{"formula": "CrFeNi3", "sg": "C2/m, #12", "xc": "r2SCAN", "nearest-neighbour bond length d(Fe–Ni) [angstrom]": 2.43, "nearest-neighbour Ni–Ni distance [angstrom]": 2.48, "nearest-neighbour bond length d(Cr–Ni) [angstrom]": 2.52}
{"formula": "Lu3Al2", "sg": "P42/mnm, #136", "xc": "r2SCAN", "nearest-neighbour Al–Al distance [angstrom]": 2.71, "nearest-neighbour bond length d(Lu–Al) [angstrom]": 2.98}
{"formula": "Cu2NpCl6", "sg": "P21/c", "xc": "r²SCAN+U+rVV10", "nearest-neighbour bond length d(Cu–Cl) [angstrom]": 2.26, "nearest-neighbour bond length d(Np–Cl) [angstrom]": 2.60}
{"formula": "Hf4Ir7Si6", "sg": "Im-3m, #229", "xc": "r2SCAN", "nearest-neighbour bond length d(Ir–Si) [angstrom]": 2.48, "nearest-neighbour bond length d(Hf–Ir) [angstrom]": 2.84}
{"formula": "RbAcMo2O7", "sg": "P4/mmm, #123", "xc": "r²SCAN+U", "nearest-neighbour bond length d(Mo–O) [angstrom]": 1.73, "nearest-neighbour bond length d(Ac–O) [angstrom]": 2.70, "nearest-neighbour bond length d(Rb–O) [angstrom]": 3.14}
{"formula": "GdRhSi3", "sg": "I4mm, #107", "xc": "r2SCAN", "nearest-neighbour bond length d(Rh–Si) [angstrom]": 2.33, "nearest-neighbour bond length d(Gd–Si) [angstrom]": 3.06}
{"formula": "Hf2TaPt9", "sg": "P4/mmm, #123", "xc": "r2SCAN", "nearest-neighbour Pt–Pt distance [angstrom]": 2.80, "nearest-neighbour bond length d(Ta–Pt) [angstrom]": 2.80, "nearest-neighbour bond length d(Hf–Pt) [angstrom]": 2.82}
{"formula": "Sc4Pt2Ga", "sg": "R-3m, #166", "xc": "r2SCAN", "nearest-neighbour bond length d(Sc–Pt) [angstrom]": 2.76, "nearest-neighbour bond length d(Sc–Ga) [angstrom]": 2.87}
{"formula": "CaY2Sn2", "sg": "P4/mbm, #127", "xc": "r2SCAN", "nearest-neighbour Sn–Sn distance [angstrom]": 2.87, "nearest-neighbour bond length d(Ca–Sn) [angstrom]": 3.17, "nearest-neighbour bond length d(Y–Sn) [angstrom]": 3.19}
{"formula": "K3NpF6", "sg": "P21/c", "xc": "r2SCAN", "nearest-neighbour bond length d(Np–F) [angstrom]": 2.30, "nearest-neighbour bond length d(K–F) [angstrom]": 2.55}
{"formula": "Sc12MgFe6", "sg": "Im-3, #204", "xc": "r2SCAN", "nearest-neighbour Fe–Fe distance [angstrom]": 2.15, "nearest-neighbour bond length d(Sc–Fe) [angstrom]": 2.55, "nearest-neighbour bond length d(Sc–Mg) [angstrom]": 3.23}
{"formula": "Rb2KCrI6", "sg": "R-3, #148", "xc": "r²SCAN+U+rVV10", "nearest-neighbour bond length d(Cr–I) [angstrom]": 2.76, "nearest-neighbour bond length d(K–I) [angstrom]": 3.37, "nearest-neighbour bond length d(Rb–I) [angstrom]": 3.65}
{"formula": "Y2V4Fe3C3", "sg": "C2/c", "xc": "r2SCAN", "nearest-neighbour bond length d(V–C) [angstrom]": 2.01, "nearest-neighbour bond length d(Y–C) [angstrom]": 2.42, "nearest-neighbour Fe–Fe distance [angstrom]": 2.63}
{"formula": "CdSO3-II", "sg": "P21/c, #14", "xc": "r2SCAN", "nearest-neighbour bond length d(S–O) [angstrom]": 1.54, "nearest-neighbour bond length d(Cd–O) [angstrom]": 2.26}
{"formula": "Sr3USc2P6", "sg": "C2/m", "xc": "r2SCAN", "nearest-neighbour bond length d(U–P) [angstrom]": 2.68, "nearest-neighbour bond length d(Sc–P) [angstrom]": 2.74, "nearest-neighbour bond length d(Sr–P) [angstrom]": 3.05}
{"formula": "NiPd3Sb12", "sg": "R-3, #148", "xc": "r²SCAN+rVV10", "nearest-neighbour bond length d(Ni–Sb) [angstrom]": 2.58, "nearest-neighbour bond length d(Pd–Sb) [angstrom]": 2.67}